Simulation summary

We ran r²SCAN on an O atom (bonded to 3 In and 1 Ga; 3.91 Å from the defect) at an O vacancy (charge +2; the missing O was bonded to 3 In and 1 Ga; nearest metals Ga at 2.3 Å, In at 2.3 Å, In at 2.4 Å, In at 2.7 Å and Ga at 2.9 Å) in a-In-Ga-O (cation ratio In:Ga = 1:2) (remark: not checked against measurements; a learned potential made the glass; without the cell's charged background, about 0.2 eV higher per unit of positive charge; with the core hole its sign may differ) and found that its initial-state O 1s binding-energy shift (relative to its element's mean in the defect-free film) is -0.43 eV and its initial-state O 1s binding-energy shift (relative to the same atom without the defect) is -0.20 eV.
When an N atom (in C4H13HfN2O; bonded to 2 C and Hf, and to Ga of the surface) of the adsorbed product of the step O-Hf(NMe2)3* + H2O → O-Hf(NMe2)2(OH)* + HNMe2 (earlier: Hf(NMe2)4 binds at O-H and loses NMe2 as HNMe2) on a-InGaZnO<sub>4</sub> functionalized with OH at 6.9 groups/nm² (surface coverage 0.86 nm⁻²) is calculated with r²SCAN ΔSCF on r²SCAN+rVV10 geometries (remark: not checked against measurements; one small patch, and a learned potential made the glass; the surface is metastable, as it has a lower form; the product may have lower forms), the core-level N 1s binding-energy shift (relative to N bonded to 2 C and Hf in gaseous Hf(NMe2)4) is 0.64 eV, the initial-state part of the N 1s shift (relative to N bonded to 2 C and Hf in gaseous Hf(NMe2)4) is 1.51 eV and the final-state (screening) part of the N 1s shift (relative to N bonded to 2 C and Hf in gaseous Hf(NMe2)4) is -0.87 eV.
When polar orthorhombic (Pca21) ZrO<sub>2</sub> with Ce on 12.5% of the cation sites ((001) film, +2% biaxial strain, Zr<sub>28</sub>Ce<sub>4</sub>O<sub>64</sub> SQS cell, homogeneous polarization switching via Pbcm with O crossing the cation planes) is calculated with PBEsol (remark: the same calculation in r2SCAN+rVV10 missed its lab check; real films switch at far lower fields), the intrinsic coercive field from the path's steepest slope (forward) is 13.1 MV/cm and the intrinsic coercive field from the path's steepest slope (backward) is 12.9 MV/cm.
When N<sub>2</sub>O/TiN(111) (Ti-terminated, clean) (adsorbed as the whole molecule, 1.08 per square nanometre) is calculated with vdW-DF2 (remark: the program warned about an electronic state; may include a change of the slab's magnetic state; at best metastable, as a reacted form is lower in r2SCAN+rVV10), the shortest bond from adsorbate N to surface Ti is 2.07 Å.